Simulation summary

r²SCAN gives tetragonal Ga2GeSe (No. 122) a formation enthalpy of -0.35 eV per atom.
r²SCAN predicts that Cs2NbF6 (P-3m1) has a formation enthalpy of -3.28 eV per atom.
r²SCAN predicts that monoclinic Hf2IrGe (No. 11) has a formation enthalpy of -0.88 eV per atom.
r2SCANh gives tetragonal CuBe2GaTe4 (No. 82) a formation enthalpy of -0.44 eV per atom.
r²SCAN predicts that trigonal K2PtC2 (No. 164) has a formation enthalpy of -0.18 eV per atom.
HSE06 gives orthorhombic YInS3 (No. 62) a formation enthalpy of -1.44 eV per atom.
r²SCAN gives cubic TaOsSb (No. 216) a formation enthalpy of -0.34 eV per atom.
r²SCAN predicts that monoclinic Ag2ZnSiO4 (No. 7) has a formation enthalpy of -1.60 eV per atom.
HSE06+D3 predicts that trigonal Er2SiBr2 (No. 164) has a formation enthalpy of -1.54 eV per atom.
r²SCAN predicts that monoclinic Ag2TiTe3 (No. 12) has a formation enthalpy of -0.43 eV per atom.
r²SCAN predicts that orthorhombic Hf5ZnSnSb2 (No. 63) has a formation enthalpy of -0.54 eV per atom.
r²SCAN predicts that orthorhombic Ba2YGaTe5 (No. 36) has a formation enthalpy of -1.55 eV per atom.
r2SCAN+U predicts that orthorhombic Ba2Sr6MnTi7O24 (No. 35) has a formation enthalpy of -3.33 eV per atom.
HSE06+D3 gives Ruddlesden-Popper Ba2SnO4 (I4/mmm) a formation enthalpy of -2.58 eV per atom.
HSEsol predicts that tetragonal MgHgTe2 (No. 122) has a formation enthalpy of -0.63 eV per atom.
r2SCAN+U gives triclinic AgFeV2O7 (No. 2) a formation enthalpy of -1.93 eV per atom.
r²SCAN predicts that tetragonal B2AsP (No. 122) has a formation enthalpy of -0.29 eV per atom.
HSE06 predicts that triclinic Sr6Nb2O11 (No. 1) has a formation enthalpy of -2.96 eV per atom.
r2SCAN+rVV10 gives orthorhombic Ca3In2As4 (No. 58) a formation enthalpy of -1.04 eV per atom.
r²SCAN gives CsTlCaO3 (Cmcm) a formation enthalpy of -1.72 eV per atom.
r2SCAN+rVV10 predicts that monoclinic MgSiAsP (No. 9) has a formation enthalpy of -0.46 eV per atom.
HSE06 gives monoclinic Cu2SnSe2S (No. 9) a formation enthalpy of -0.40 eV per atom.
r²SCAN gives orthorhombic Ga8GeO14 (No. 26) a formation enthalpy of -1.98 eV per atom.
r²SCAN predicts that hexagonal Mg2IrAl (No. 194) has a formation enthalpy of -0.56 eV per atom.
HSE06 predicts that monoclinic HfO2 (No. 14) has a formation enthalpy of -3.64 eV per atom. When it is measured, the formation enthalpy is -1145 kJ/mol (monoclinic).
HSE06 predicts that triclinic Ba3Ga4O9 (No. 2) has a formation enthalpy of -2.40 eV per atom.
r2SCAN+rVV10 gives tetragonal Ga2Se5 (No. 87) a formation enthalpy of -0.46 eV per atom.
r²SCAN predicts that monoclinic Na2Bi4O7 (No. 15) has a formation enthalpy of -1.40 eV per atom.
r²SCAN gives FeB-type HfB (Pnma) a formation enthalpy of -0.79 eV per atom. Experimentally, HfB (phase not stated) has a formation enthalpy of -47 kcal/mol, or -1.02 eV/atom (298 K).
rev-vdW-DF2 gives LiAlSnS4 (Imma) a formation enthalpy of -0.97 eV per atom.
r2SCAN+rVV10 predicts that rhombohedral HgAlSbTe (No. 160) has a formation enthalpy of -0.22 eV per atom.
HSE06 gives monoclinic Ag2Al2SeS3 (No. 5) a formation enthalpy of -0.87 eV per atom.